First-principles data

lone Cu adatom on an Pb-doped Cu(111) surface (1/4 of top-layer sites substituted) | transition-state theory on RPBE with r²SCAN+rVV10's prefactor (remark: not checked against measurements; the added element's arrangement is assumed) | rate per path of hopping in the easiest direction (25 °C): 130000 s⁻¹ | rate per path of hopping in the easiest direction (100 °C): 3.8e+06 s⁻¹ | rate per path of hopping in the easiest direction (250 °C): 1.8e+08 s⁻¹ | rate per path of hopping in the easiest direction (400 °C): 1.5e+09 s⁻¹
a free-standing (111) film of 2 cation layers cut from polar orthorhombic (Pca21) Hf0.5Zr0.5O2, polar axis c, Hf and Zr in alternate planes, with 1 × (OH⁻ added on the positive face and H⁺ added on the negative face) per 45 Å² cell | r²SCAN+rVV10 (remark: not checked against measurements) | surface energy (mean of both faces, relative to the crystal and free H2O at 0 K): 1.21 J/m² | energy relative to the bulk monoclinic (P21/c) phase and free H2O at 0 K: 895.2 meV per cation | energy of the crystal that it was cut from relative to the bulk monoclinic (P21/c) phase: 38.7 meV per cation | energy change from the bare film (per pair of charges put on the faces, taking up H2O, negative if favorable): -1.815 eV
RuI(CO)4⁺ + I + 2e⁻ channel in electron ionization of gaseous RuI2(CO)4 | ωB97M-V//ωB97X-D3(BJ) (remark: not checked against measurements; includes a large, rough spin-orbit shift) | thermochemical threshold energy at 0 K: 9.62 eV
tetragonal YPd2Si2 [I4/mmm, No. 139] | TASK (remark: not checked against measurements) | ballistic conductance per area (across the (001) plane): 0.819 ×10¹⁵ S/m² | ballistic conductance per area (across the (100) plane): 0.560 ×10¹⁵ S/m² | ballistic conductance per area (across the (110) plane): 0.542 ×10¹⁵ S/m² | ballistic conductance per area (across the (101) plane): 0.620 ×10¹⁵ S/m² | ballistic conductance per area (across the (111) plane): 0.565 ×10¹⁵ S/m² | ballistic conductance per area (mean over all planes): 0.663 ×10¹⁵ S/m²
wurtzite Al0.83Sc0.17N alloyed with La at 12.5% of the cation sites, stress-free, one quasi-random Al34Sc8La6N48 cell | r²SCAN+rVV10 (remark: this method missed its lab check) | optical permittivity perpendicular to c: 5.31 | optical permittivity along c: 5.47
chlorine-passivated Si(100)-2×1 surface with one chlorine atom on each dimer atom, etch step (*Si)2(*SiCl)SiCl + HCl(g) → (*Si)2SiCl2 + *SiHCl (HCl breaking the Si-Si dimer bond; doped with P; P in place of a subsurface Si, two bonds from the site), 1.18 nm² cell | HSE06-D3(BJ)//r²SCAN+rVV10 (remark: a state is metallic, and so sensitive to the k-mesh; for very heavy doping, and the dopant's effect is uncertain by about 0.1 eV; its electronic state is in doubt; its k-points omit Γ, so the gap may be too wide) | computed gap of the thin slab with its surface states (with the products adsorbed): 0.00 eV
the gas-phase dissociative electron attachment e⁻ + SiH(NHtBu) → Si(NHtBu)⁻ + H | PBE0-D3(BJ)//ωB97X-D3(BJ) (remark: not checked against measurements; a ground state's spin is unsure) | thermochemical threshold energy at 0 K: 2.90 eV
amorphous Al2O3 film surface with an areal OH density of 7.2/nm², reaction C6H6N* + H2O → aniline + OH* at a full inhibitor layer of aniline (bound by aniline + OH* → C6H6N* + H2O; 4.5 per nm²), 1.11 nm² cell | HSE06-D3(BJ)//r²SCAN+rVV10 (remark: r2SCAN+rVV10 missed its lab check on layers' densities and losses; a higher saddle may lie on the way; one patch of a glass that a learned potential made; the slab has a lower form) | activation barrier (from the adsorbed state): 1.34 eV | transition-state energy (relative to the separated reactants): 0.49 eV
gas-phase reaction SiMe(NMe2)3 + NH3 → Si(NH2)(NMe2)3 + CH4 | transition-state theory on PBE0-D3(BJ) (remark: not checked against measurements; the barrier from the reactants' complex may be much higher) | log10 of the rate per molecule in s⁻¹ under 100 Pa of the co-reactant (200 °C): -22.8 | log10 of the rate per molecule in s⁻¹ under 100 Pa of the co-reactant (300 °C): -18.4 | log10 of the rate per molecule in s⁻¹ under 100 Pa of the co-reactant (400 °C): -15.3
single Sc atom on defective monolayer h-BN (divacancy, free-standing) | r²SCAN+rVV10 (remark: this method missed its lab check) | binding energy (at its deepest site, against the free atom, positive if bound): 8.56 eV | energy relative to the free atom (at the transition state for passing through): -7.65 eV | energy relative to bulk Sc (at its deepest site): -4.36 eV | energy relative to bulk Sc (at the transition state for passing through): -3.45 eV | energy relative to an adatom on the pristine sheet (at its deepest site): -7.91 eV | energy relative to an adatom on the pristine sheet (at the transition state for passing through): -7.00 eV
Ru on Ta's site in amorphous Ta4N, mean over sites | r²SCAN (remark: not checked against measurements; a learned potential made the glass; some hops differ from the host atom's; sites were chosen for an easy hop of the host's atom) | binding energy to a neighbouring Ta vacancy (positive if they attract): -0.25 eV | activation energy of the vacancy hop relative to Ta's own (barrier difference less binding): 0.83 eV
interstitial H in loosely packed, low-density amorphous InGaZnO4 (5.53 g/cm³), charge +1, as a hydroxyl whose O is bonded to In at 2.15 Å, In at 2.19 Å, In at 2.48 Å, with the next O 2.5 Å from H | r²SCAN (remark: a learned potential made the glass; this method's wavenumbers just missed their lab check) | harmonic O-H stretch wavenumber: 3772 cm-1 | O-H bond length: 0.964 Å | Bader charge of H: 0.57 e
clean tungsten (110) surface, HfCl4 adsorbed on a full inhibitor layer of dichlorodimethylsilane (bound by SiMe2Cl2 → SiC2H6* + 2 Cl*; 2.0 per nm²), less one molecule per cell,, 1.48 nm² cell | transition-state theory on optB88-vdW//r²SCAN+rVV10 (remark: not checked against measurements; the inhibitors move aside, over an unknown barrier; with estimated vibrations) | Arrhenius activation energy of molecular desorption (250 °C): 2.63 eV | log10 of the rate constant of molecular desorption in s⁻¹ (150 °C): -13.0 | log10 of the rate constant of molecular desorption in s⁻¹ (250 °C): -7.0 | log10 of the rate constant of molecular desorption in s⁻¹ (350 °C): -3.0
N-Si2 dangling bond near the polar Al0.25Ga0.75N/Si3N4 interfaces, 2.4 Å into the amorphous Si3N4 from interface 2, the N face, (000-1), of Al0.25Ga0.75N against Si3N4, total charge 0, reaction: N• + H2 → N-H + H | r²SCAN (remark: one path at one site in one model; an end point may not be fully relaxed; the end differs between HSE06 and r2SCAN; not checked against measurements) | energy of the final state relative to the neutral dangling bond alone and H2 in the gas: 0.43 eV
cubic strontium titanate, W incorporated on the Ti sublattice | HSE06 + a hydrogenic model with r²SCAN's band mass (remark: spin-orbit coupling matters here, and is left out; less sure for a partly filled d or f shell; the host's gap is unsure) | transition level above valence band (+2/+1): 3.33 eV | transition level below conduction band (+2/+1): 0.00 eV | transition level above valence band (+1/0): 3.33 eV | transition level below conduction band (+1/0): 0.00 eV
gas-phase reaction SiCl3OC(CH3)(CHC(CH3)(O)) → CH3C(O)CHCCH2 + SiCl3OH | rev-vdW-DF2//PBE0-D3(BJ) (remark: not checked against measurements) | reaction enthalpy at 298 K: 129.0 kJ/mol